{"formula": "cubic silicon", "sg": "#227", "case": "As_Si at the (111) CTB, charge state 0, carrier included as in heavily doped material, relative to the bulk site", "xc": "HSE06 on r²SCAN geometries (VASP)", "remark": "not checked against measurements; the cell has little or no gap", "relative energy of the site with local hexagonal stacking at a distance of 1.2 Å from the middle of the fault [eV]": -0.015, "segregation energy in a cubic-stacked layer 2.0 Å from the fault centre [eV]": -0.026}
{"formula": "Ge", "sg": "Fd-3m", "case": "Hf on Ge's site at the coherent twin boundary on (111), charge 0, relative to its site in the bulk", "xc": "PBEsol on rescaled r²SCAN geometries (VASP)", "remark": "not checked against measurements", "relative energy of the site with local hexagonal stacking at a distance of 1.2 Å from the middle of the fault [eV]": -0.153, "segregation energy in a cubic-stacked layer 2.1 Å from the fault centre [eV]": -0.084}